Computed values

trigonal AlSiO₃ [P3̄1m, No. 162]; MACE-MPA-0+D3(BJ) (machine-learned potential); VRH shear modulus G 69.35 GPa; Young's modulus (Voigt–Reuss–Hill average) 178.7 GPa; elastic stiffness coefficient c11 342.4 GPa; elastic stiffness coefficient c12 109.8 GPa; elastic stiffness coefficient c13 51.52 GPa; elastic stiffness coefficient c33 211.4 GPa
InBiSb2O6 [Pc]; SevenNet-l3i5 (machine-learned potential); VRH shear modulus G 15.45 GPa; Young's modulus (Voigt–Reuss–Hill average) 36.92 GPa; highest Γ-point phonon frequency of the simulation cell 670.4 1/cm; Poisson's ratio (Voigt–Reuss–Hill average) 0.195; speed of sound (longitudinal, polycrystalline) 2.665 km/s; polycrystalline shear wave velocity 1.641 km/s
tetragonal Mg₂Y₂CuAu₃ [I4mm, No. 107]; PET-MAD-S 1.6 (machine-learned potential); VRH shear modulus G 28.87 GPa; Young's modulus (Voigt–Reuss–Hill average) 76.77 GPa; elastic stiffness coefficient c11 123.8 GPa; elastic stiffness coefficient c12 33.89 GPa; elastic stiffness coefficient c13 60.57 GPa; elastic stiffness coefficient c33 122.2 GPa
MgCdZn2O4 [I-42m]; PET-MAD-S 1.6+D3(BJ) (machine-learned potential); VRH shear modulus G 32.90 GPa; Young's modulus (Voigt–Reuss–Hill average) 91.10 GPa; elastic stiffness coefficient c11 158.7 GPa; elastic stiffness coefficient c12 123.6 GPa; elastic stiffness coefficient c13 121.6 GPa; elastic stiffness coefficient c33 139.3 GPa
Ca2AlO4 [I4/mmm]; SevenNet-0 (machine-learned potential); VRH shear modulus G 48.77 GPa; Young's modulus (Voigt–Reuss–Hill average) 130.4 GPa; elastic stiffness coefficient c11 194.9 GPa; elastic stiffness coefficient c12 80.63 GPa; elastic stiffness coefficient c13 108.3 GPa; elastic stiffness coefficient c33 229.4 GPa
Ag2SiSe3 [Imm2]; SevenNet-l3i5 (machine-learned potential); VRH shear modulus G 10.82 GPa; Young's modulus (Voigt–Reuss–Hill average) 30.16 GPa; Poisson's ratio (Voigt–Reuss–Hill average) 0.393; speed of sound (longitudinal, polycrystalline) 3.433 km/s; polycrystalline shear wave velocity 1.440 km/s; ΘD (elastic) 164.7 K
monoclinic SnPbS₄ [P2₁/c, No. 14]; PET-OMat-S (machine-learned potential); VRH shear modulus G 8.91 GPa; Young's modulus (Voigt–Reuss–Hill average) 24.83 GPa; highest Γ-point phonon frequency of the simulation cell 460.5 1/cm; Poisson's ratio (Voigt–Reuss–Hill average) 0.394; speed of sound (longitudinal, polycrystalline) 3.332 km/s; polycrystalline shear wave velocity 1.395 km/s
tetragonal Mg₂CuInS₄ [I4̄2m, No. 121]; PET-MAD-S 1.6 (machine-learned potential); VRH shear modulus G 22.19 GPa; Young's modulus (Voigt–Reuss–Hill average) 59.57 GPa; elastic stiffness coefficient c11 78.21 GPa; elastic stiffness coefficient c12 54.85 GPa; elastic stiffness coefficient c13 55.14 GPa; elastic stiffness coefficient c33 80.57 GPa
IrPtAl2 [Cmme]; PET-OMAD-S (machine-learned potential); VRH shear modulus G 83.87 GPa; Young's modulus (Voigt–Reuss–Hill average) 220.6 GPa; Poisson's ratio (Voigt–Reuss–Hill average) 0.315; speed of sound (longitudinal, polycrystalline) 4.897 km/s; polycrystalline shear wave velocity 2.545 km/s; ΘD (elastic) 350.6 K
rhombohedral GaAlN₂ [R3m, No. 160]; PET-OMAD-S (machine-learned potential); VRH shear modulus G 106.7 GPa; Young's modulus (Voigt–Reuss–Hill average) 269.1 GPa; elastic stiffness coefficient c11 360.3 GPa; elastic stiffness coefficient c12 117.7 GPa; elastic stiffness coefficient c13 85.99 GPa; elastic stiffness coefficient c33 389.1 GPa
monoclinic AlNbO₄ [C2/m, No. 12]; PET-OMAD-S (machine-learned potential); VRH shear modulus G 76.80 GPa; Young's modulus (Voigt–Reuss–Hill average) 201.5 GPa; Poisson's ratio (Voigt–Reuss–Hill average) 0.312; speed of sound (longitudinal, polycrystalline) 8.064 km/s; polycrystalline shear wave velocity 4.215 km/s; ΘD (elastic) 617.1 K
trigonal MgCdHg₂Se₄ [P3m1, No. 156]; GGA-PBEsol; VRH shear modulus G 13.91 GPa; Young's modulus (Voigt–Reuss–Hill average) 38.20 GPa; elastic stiffness coefficient c11 70.34 GPa; elastic stiffness coefficient c12 44.28 GPa; elastic stiffness coefficient c13 35.98 GPa; elastic stiffness coefficient c33 77.36 GPa